Na4Pt7Ga6 (space group Im-3m), compare: mixture | BEEF-vdW against the same mixture | reaction energy for formation from competing phases with the BEEF-vdW functional 35 meV atom⁻¹
La<sub>4</sub>Nd<sub>2</sub>O<sub>9</sub> (space group C2/m), (20-1)-oriented surface | G0W0@r2SCAN, with the vacuum from r2SCAN (remark: 4f levels left out) | E<sub>vac</sub> − E<sub>CBM</sub> (G0W0, most stable face) 1.17 eV | ionisation energy of the most stable surface (G₀W₀) 6.77 eV
BaZnO<sub>2</sub> (space group P3<sub>1</sub>21) | HSE06 | HSE06 minimum same-k energy spacing from the lowest conduction band to the next near the conduction band minimum (up to 5 eV) 1.47 eV
Cu2MgSiSe3S (space group Cm) | an optimally tuned hybrid (PBE-based, with a spin-orbit correction) | calculated difference between the minimum direct gap and the fundamental gap with the optimally tuned hybrid functional 0.00 eV
RuIr2O6 (space group P42/mnm) | r²SCAN | largest atomic magnetic moment 0.55 Bohr magnetons | magnetization 0.03 T | abs(P(E<sub>F</sub>)) 3 % | energy advantage of parallel spin alignment over the best alternative arrangement 11 meV per magnetic atom
tetragonal AgTi2N (space group P4/nmm) | r²SCAN (remark: the magnetic order is undecided) | net magnetization 0.12 μB/atom
Sc<sub>7</sub>Sb<sub>3</sub>Te<sub>6</sub> (space group P-31m) | r2SCAN+rVV10 | net magnetization 0.00 μB/atom
Cs2NaYH3F3 (space group P4/mmm) | r²SCAN | formation enthalpy -1.99 eV/atom
La<sub>23</sub>Ti (space group P6<sub>3</sub>/mcm) | r²SCAN | volume 36.8 Å3/atom
BiMg6RhSn10O30 (space group Cm), (001) surface | r²SCAN | specific surface energy 1.05 J/m²
Hf6O11(CO3) (space group P-1) | PBEsol | density 9.03 g/cm3 | formation energy ΔE<sub>cp</sub> relative to the most competing phases 38 meV atom⁻¹
V<sub>3</sub>Cu<sub>4</sub> (space group I4/mmm) | r²SCAN | volume 12.5 Å3/atom
Fe2VSi (space group P42/mmc) | r²SCAN | net magnetization 1.07 μB/atom
Zr2Nb3AlGeSi2 (space group Pnma) | r²SCAN | elastic shear modulus 104 GPa | Young's modulus E 258 GPa
CsKPbTiO<sub>4</sub> (space group R3) | r²SCAN | net magnetization 0.00 μB/atom
RbHgF<sub>3</sub> (space group Pnma) | HSE06 (on a learned potential's structures, which DFT didn't relax again where its forces were small, with any size correction from that potential's own relaxations, and in HSE06's lattice) (remark: here with no correction for the supercell's size) | F vacancy migration barrier for 3D diffusion (HSE06) 0.79 eV